1. a-In–Ga–Zn–O with cation ratio In:Ga:Zn = 2:3:1, O atom (of a hydroxyl; neighbours In at 2.09 Å (which has 6 O), Ga at 2.15 Å (5 O), In at 2.29 Å (6 O); H at 0.978 Å; 0.98 Å from the defect) at interstitial H (charge +1; as a hydroxyl; nearest metals Ga at 2.5 Å, In at 2.6 Å, Ga at 2.7 Å, In at 2.9 Å and Ga at 2.9 Å): r²SCAN (remark: such values missed their lab check; a learned potential made the glass) ¹⁷O quadrupole coupling C_Q (eQV_zz/h) -6.13 MHz, EFG tensor asymmetry 0.30
2. a-In–Ga–Zn–O with cation ratio In:Ga:Zn = 5:1:6, O atom (bonded to 1 In and 3 Zn; 3.01 Å from the defect) at interstitial H (charge -1; as H on metal; nearest metals Zn at 1.7 Å, In at 1.9 Å, Zn at 2.2 Å, Zn at 3.3 Å and Zn at 3.3 Å): HSE06 on r2SCAN geometries (remark: such values missed their lab check; a learned potential made the glass; usually not the lowest form at this charge) ¹⁷O quadrupole coupling C_Q (eQV_zz/h) -1.06 MHz
3. a-In–Ga–Zn–O with cation ratio In:Ga:Zn = 1:4:1, O atom (bonded to 2 In and 2 Ga; 3.70 Å from the defect) at interstitial H (charge -1; as H on metal; nearest metals Ga at 1.6 Å, Zn at 1.8 Å, Ga at 2.8 Å, Ga at 2.9 Å and Ga at 3.0 Å): r²SCAN (remark: such values missed their lab check; a learned potential made the glass; usually not the lowest form at this charge) ¹⁷O quadrupole coupling C_Q (eQV_zz/h) -1.72 MHz, EFG tensor asymmetry 0.15
4. amorphous In-Ga-Zn oxide (In:Ga:Zn = 1:1:2), O atom (bonded to 1 Ga and 2 Zn; 2.95 Å from the defect) at an O vacancy with one H 3.1 Å away (charge -1; as H on metal; the missing O was bonded to 2 Ga and 1 Zn; the metals nearest to the vacant site are In at 1.8 Å, Zn at 2.1 Å, Ga at 2.7 Å, In at 3.0 Å and Ga at 3.1 Å): LAK on r2SCAN geometries (remark: such values missed their lab check; a learned potential made the glass; it may ionize in a larger cell; metals trap two of the electrons, and in HSE06 such forms are almost never as stable as charge +1) ¹⁷O quadrupole coupling C_Q (eQV_zz/h) 5.49 MHz
5. a-In–Ga–Zn–O with cation ratio In:Ga:Zn = 2:1:2, O atom (bonded to 3 In and 1 Zn at 2.06 to 2.23 Å), pristine, quenched model 6: HSE06 on r2SCAN geometries (remark: such values missed their lab check; a learned potential made the glass) ¹⁷O quadrupole coupling C_Q (eQV_zz/h) -3.68 MHz
6. a-In–Ga–Zn–O with cation ratio In:Ga:Zn = 2:1:3, O atom (bonded to 1 In, 1 Ga and 1 Zn; to 2 In, 1 Ga and 1 Zn without the defect; 2.98 Å from the defect) at an O vacancy (charge +2; the missing O was bonded to 2 In and 1 Zn; nearest metals Zn at 2.4 Å, Zn at 2.6 Å, In at 2.7 Å, In at 3.0 Å and In at 3.1 Å): HSE06 on r2SCAN geometries (remark: such values missed their lab check; a learned potential made the glass) ¹⁷O quadrupole coupling C_Q (eQV_zz/h) 4.01 MHz
7. InGaZnO₄ quenched into the amorphous state at 3 K ps⁻¹, O atom (bonded to 1 In and 2 Ga; 2.99 Å from the defect) at an O vacancy holding one H (charge -1; as H on metal; the missing O was bonded to 2 Ga and 2 Zn; nearest metals Ga at 1.6 Å, Zn at 1.7 Å, Zn at 2.0 Å, Ga at 2.5 Å and Zn at 3.4 Å): LAK on r2SCAN geometries (remark: such values missed their lab check; a learned potential made the glass; it may ionize in a larger cell; metals trap two of the electrons, and in HSE06 such forms are almost never as stable as charge +1) ¹⁷O quadrupole coupling C_Q (eQV_zz/h) 4.81 MHz
8. amorphous Ga2O3, O atom (bonded to 3 Ga; 3.11 Å from the defect) at an O vacancy holding one H (charge +1; as H on metal; the missing O was bonded to 3 Ga; nearest metals Ga at 1.7 Å, Ga at 1.9 Å, Ga at 2.8 Å, Ga at 2.9 Å and Ga at 3.2 Å): r²SCAN (remark: such values missed their lab check; a learned potential made the glass) ¹⁷O quadrupole coupling C_Q (eQV_zz/h) 6.17 MHz, EFG tensor asymmetry 0.28
9. amorphous Ga-Zn oxide (Ga:Zn = 1:2), O atom (bonded to 1 Ga and 2 Zn; 3.81 Å from the defect) at an O vacancy holding two H (charge 0; as two H on metals; the missing O was bonded to 1 Ga and 3 Zn; nearest metals Ga at 1.8 Å, Zn at 2.1 Å, Zn at 2.2 Å, Zn at 3.1 Å and Zn at 3.2 Å): r²SCAN (remark: such values missed their lab check; a learned potential made the glass; includes a lasting rearrangement of the glass) ¹⁷O quadrupole coupling C_Q (eQV_zz/h) 4.22 MHz, EFG tensor asymmetry 0.87
10. a-In-Zn-O (cation ratio In:Zn = 2:1), O atom (bonded to 2 In and 1 Zn; 2.75 Å from the defect) at interstitial H (charge -1; as H on metal; nearest metals Zn at 1.7 Å, In at 2.1 Å, In at 2.2 Å, In at 3.0 Å and In at 3.0 Å): r²SCAN (remark: such values missed their lab check; a learned potential made the glass; usually not the lowest form at this charge) ¹⁷O quadrupole coupling C_Q (eQV_zz/h) 4.69 MHz, EFG tensor asymmetry 0.73
11. a-In-Ga-O (cation ratio In:Ga = 2:1), O atom (bonded to 3 In; 3.61 Å from the defect) at an O vacancy (charge +2; the missing O was bonded to 2 In and 1 Ga; nearest metals In at 2.2 Å, In at 2.2 Å, Ga at 2.9 Å, In at 3.1 Å and Ga at 3.2 Å): HSE06 on r2SCAN geometries (remark: such values missed their lab check; a learned potential made the glass) ¹⁷O quadrupole coupling C_Q (eQV_zz/h) 6.61 MHz
12. amorphous In-Zn oxide (In:Zn = 1:3), O atom (bonded to 4 Zn; 3.50 Å from the defect) at interstitial H (charge +1; as a hydroxyl; nearest metals Zn at 2.4 Å, Zn at 2.5 Å, Zn at 2.7 Å, In at 2.8 Å and Zn at 3.0 Å): r²SCAN (remark: such values missed their lab check; a learned potential made the glass) ¹⁷O quadrupole coupling C_Q (eQV_zz/h) 2.91 MHz, EFG tensor asymmetry 0.62
13. amorphous In-Ga oxide (In:Ga = 1:5), O atom (bonded to 2 In and 2 Ga; 3.92 Å from the defect) at interstitial H (charge -1; as H on metal; nearest metals Ga at 1.6 Å, Ga at 1.9 Å, Ga at 2.6 Å, Ga at 2.9 Å and Ga at 3.0 Å): LAK on r2SCAN geometries (remark: such values missed their lab check; a learned potential made the glass; usually not the lowest form at this charge; the sign means little, as η is near 1) ¹⁷O quadrupole coupling C_Q (eQV_zz/h) -2.59 MHz
14. amorphous Ga-Zn oxide (Ga:Zn = 5:1), O atom (bonded to 3 Ga; 2.52 Å from the defect) at interstitial H (charge -1; as a hydroxyl; nearest metals Zn at 2.3 Å, Ga at 2.3 Å, Ga at 2.4 Å, Ga at 2.7 Å and Ga at 3.0 Å): LAK on r2SCAN geometries (remark: such values missed their lab check; a learned potential made the glass; metals trap two of the electrons; includes a lasting rearrangement of the glass) ¹⁷O quadrupole coupling C_Q (eQV_zz/h) 5.27 MHz
15. a-In-Zn-O (cation ratio In:Zn = 1:2), O atom (bonded to 1 In and 3 Zn; 3.30 Å from the defect) at interstitial H (charge -1; as H on metal; nearest metals Zn at 1.6 Å, In at 1.9 Å, Zn at 2.1 Å, Zn at 2.6 Å and Zn at 3.2 Å): r²SCAN (remark: such values missed their lab check; a learned potential made the glass; usually not the lowest form at this charge) ¹⁷O quadrupole coupling C_Q (eQV_zz/h) -2.52 MHz, EFG tensor asymmetry 0.28
16. a-In–Ga–Zn–O with cation ratio In:Ga:Zn = 1:2:1, O atom (bonded to 1 In, 2 Ga and 1 Zn; 3.61 Å from the defect) at interstitial H (charge -1; as H on metal; nearest metals Zn at 1.7 Å, Ga at 1.9 Å, Zn at 2.4 Å, Ga at 2.5 Å and In at 3.4 Å): HSE06 on r2SCAN geometries (remark: such values missed their lab check; a learned potential made the glass; usually not the lowest form at this charge) ¹⁷O quadrupole coupling C_Q (eQV_zz/h) -2.58 MHz
17. a-In-Zn-O (cation ratio In:Zn = 5:1), O atom (bonded to 4 In; to 3 In without the defect; 2.20 Å from the defect) at an O vacancy with one H 4.1 Å away (charge +1; as H on metal; the missing O was bonded to 4 In; the metals nearest to the vacant site are In at 2.2 Å, In at 2.3 Å, In at 2.5 Å, In at 2.7 Å and Zn at 2.9 Å): LAK on r2SCAN geometries (remark: such values missed their lab check; a learned potential made the glass; the sign means little, as η is near 1) ¹⁷O quadrupole coupling C_Q (eQV_zz/h) 0.57 MHz
18. a-In-Ga-O (cation ratio In:Ga = 1:2), O atom (bonded to 1 In and 2 Ga; 2.60 Å from the defect) at interstitial H (charge -1; as a hydroxyl; nearest metals Ga at 2.5 Å, In at 2.7 Å, Ga at 2.8 Å, Ga at 3.0 Å and In at 3.1 Å): HSE06 on r2SCAN geometries (remark: such values missed their lab check; a learned potential made the glass; metals trap two of the electrons, and in HSE06 such forms are almost never as stable as charge +1) ¹⁷O quadrupole coupling C_Q (eQV_zz/h) 6.74 MHz
19. a-Ga-Zn-O (cation ratio Ga:Zn = 1:1), O atom (bonded to 1 Ga and 2 Zn; 3.31 Å from the defect) at an O vacancy (charge 0; the missing O was bonded to 4 Zn; nearest metals Zn at 1.8 Å, Zn at 1.8 Å, Zn at 1.9 Å, Zn at 3.0 Å and Ga at 3.3 Å): LAK on r2SCAN geometries (remark: such values missed their lab check; a learned potential made the glass; the sign means little, as η is near 1) ¹⁷O quadrupole coupling C_Q (eQV_zz/h) -3.37 MHz
20. a-Ga-Zn-O (cation ratio Ga:Zn = 2:1), O atom (bonded to 2 Ga and 2 Zn; 3.93 Å from the defect) at interstitial H (charge +1; as a hydroxyl; nearest metals Zn at 2.4 Å, Zn at 2.5 Å, Ga at 2.6 Å, Zn at 2.7 Å and Ga at 3.0 Å): LAK on r2SCAN geometries (remark: such values missed their lab check; a learned potential made the glass; includes a lasting rearrangement of the glass) ¹⁷O quadrupole coupling C_Q (eQV_zz/h) -2.61 MHz
21. a-In–Ga–Zn–O with cation ratio In:Ga:Zn = 3:1:1, O atom (bonded to 4 In at 2.13 to 2.23 Å), pristine, quenched model 5: r²SCAN (remark: such values missed their lab check; a learned potential made the glass; the sign means little, as η is near 1) ¹⁷O quadrupole coupling C_Q (eQV_zz/h) -1.59 MHz, EFG tensor asymmetry 0.90
22. amorphous In-Ga-Zn oxide (In:Ga:Zn = 10:1:1), O atom (bonded to 4 In at 2.14 to 2.19 Å), defect-free, quenched sample 5: r²SCAN (remark: such values missed their lab check; a learned potential made the glass) ¹⁷O quadrupole coupling C_Q (eQV_zz/h) 2.54 MHz, EFG tensor asymmetry 0.24
23. a-In–Ga–Zn–O with cation ratio In:Ga:Zn = 1:3:6, O atom (neighbours Zn at 1.89 Å (which has 4 O), Zn at 1.91 Å (4 O), Ga at 2.15 Å (4 O), In at 2.44 Å (4 O); 3.12 Å from the defect) at an O vacancy holding one H (charge -1; as H on metal; the missing O was bonded to 1 In, 1 Ga and 2 Zn; nearest metals Zn at 1.9 Å, Zn at 2.0 Å, Ga at 2.0 Å, In at 2.2 Å and Zn at 2.8 Å): HSE06 on r2SCAN geometries (remark: such values missed their lab check; a learned potential made the glass; it may ionize in a larger cell; metals trap two of the electrons, and in HSE06 such forms are almost never as stable as charge +1) ¹⁷O quadrupole coupling C_Q (eQV_zz/h) 3.28 MHz, EFG tensor asymmetry 0.57
24. amorphous In-Ga oxide (In:Ga = 1:1), O atom (bonded to 1 In and 2 Ga at 1.80 to 2.18 Å), defect-free, quenched sample 6: HSE06 on r2SCAN geometries (remark: such values missed their lab check; a learned potential made the glass) ¹⁷O quadrupole coupling C_Q (eQV_zz/h) 5.51 MHz
25. a-In-Zn-O (cation ratio In:Zn = 1:1), O atom (bonded to 2 In and 2 Zn; 3.18 Å from the defect) at interstitial H (charge -1; as H on metal; nearest metals In at 1.9 Å, In at 2.0 Å, In at 2.6 Å, In at 3.2 Å and In at 3.5 Å): LAK on r2SCAN geometries (remark: such values missed their lab check; a learned potential made the glass; usually not the lowest form at this charge; the sign means little, as η is near 1) ¹⁷O quadrupole coupling C_Q (eQV_zz/h) 3.14 MHz
26. amorphous In-Ga-Zn oxide (In:Ga:Zn = 3:1:2), O atom (bonded to 3 In and 1 Zn; 2.91 Å from the defect) at an O vacancy holding one H (charge +1; as H on metal; the missing O was bonded to 3 In and 1 Ga; nearest metals Ga at 1.9 Å, In at 2.2 Å, In at 2.3 Å, In at 2.7 Å and Zn at 3.0 Å): HSE06 on r2SCAN geometries (remark: such values missed their lab check; a learned potential made the glass) ¹⁷O quadrupole coupling C_Q (eQV_zz/h) -2.53 MHz
27. a-In-Ga-O (cation ratio In:Ga = 3:1), O atom (bonded to 4 In; 3.62 Å from the defect) at an O vacancy holding one H (charge -1; as H on metal; the missing O was bonded to 4 In; nearest metals In at 1.7 Å, In at 2.3 Å, In at 2.4 Å, In at 2.7 Å and In at 3.2 Å): HSE06 on r2SCAN geometries (remark: such values missed their lab check; a learned potential made the glass; it may ionize in a larger cell; metals trap two of the electrons, and in HSE06 such forms are almost never as stable as charge +1) ¹⁷O quadrupole coupling C_Q (eQV_zz/h) 2.81 MHz
28. a-In–Ga–Zn–O with cation ratio In:Ga:Zn = 1:3:2, O atom (bonded to 3 Ga; 3.10 Å from the defect) at an O vacancy holding one H (charge +1; as H on metal; the missing O was bonded to 3 Ga; nearest metals Ga at 1.8 Å, Ga at 1.8 Å, Ga at 3.3 Å, Ga at 3.4 Å and Ga at 3.4 Å): r²SCAN (remark: such values missed their lab check; a learned potential made the glass) ¹⁷O quadrupole coupling C_Q (eQV_zz/h) -5.37 MHz, EFG tensor asymmetry 0.65
29. a-In–Ga–Zn–O with cation ratio In:Ga:Zn = 5:1:3, O atom (neighbours Ga at 1.85 Å (which has 4 O), Zn at 2.04 Å (4 O), In at 2.11 Å (5 O), Zn at 2.26 Å (4 O); 3.52 Å from the defect) at an O vacancy (charge +2; the missing O was bonded to 1 In, 1 Ga and 1 Zn; nearest metals Ga at 1.8 Å, Zn at 2.1 Å, In at 2.4 Å, Zn at 3.3 Å and In at 3.4 Å): r²SCAN (remark: such values missed their lab check; a learned potential made the glass) ¹⁷O quadrupole coupling C_Q (eQV_zz/h) -2.71 MHz, EFG tensor asymmetry 0.80
30. amorphous Ga-Zn oxide (Ga:Zn = 1:5), O atom (bonded to 1 Ga and 3 Zn; 2.89 Å from the defect) at interstitial H (charge -1; as H on metal; nearest metals Zn at 1.6 Å, Zn at 1.6 Å, Zn at 2.8 Å, Zn at 2.9 Å and Zn at 3.2 Å): HSE06 on r2SCAN geometries (remark: such values missed their lab check; a learned potential made the glass; usually not the lowest form at this charge; includes a lasting rearrangement of the glass) ¹⁷O quadrupole coupling C_Q (eQV_zz/h) -2.72 MHz
31. a-In–Ga–Zn–O with cation ratio In:Ga:Zn = 4:1:1, O atom (bonded to 2 In, 1 Ga and 1 Zn; 3.66 Å from the defect) at an O vacancy holding one H (charge -1; as H on metal; the missing O was bonded to 2 In, 1 Ga and 1 Zn; nearest metals Zn at 2.0 Å, In at 2.2 Å, In at 2.3 Å, Ga at 2.5 Å and Ga at 3.3 Å): HSE06 on r2SCAN geometries (remark: such values missed their lab check; a learned potential made the glass; it may ionize in a larger cell; metals trap two of the electrons, and in HSE06 such forms are almost never as stable as charge +1) ¹⁷O quadrupole coupling C_Q (eQV_zz/h) -1.96 MHz
32. a-In–Ga–Zn–O with cation ratio In:Ga:Zn = 2:1:1, O atom (bonded to 2 In and 1 Ga; to 3 In and 1 Ga without the defect; 2.74 Å from the defect) at an O vacancy holding one H (charge -1; as H on metal; the missing O was bonded to 3 In and 1 Zn; nearest metals In at 1.8 Å, In at 2.1 Å, Zn at 2.2 Å, In at 2.3 Å and Ga at 3.2 Å): HSE06 on r2SCAN geometries (remark: such values missed their lab check; a learned potential made the glass; it may ionize in a larger cell; metals trap two of the electrons, and in HSE06 such forms are almost never as stable as charge +1) ¹⁷O quadrupole coupling C_Q (eQV_zz/h) 4.89 MHz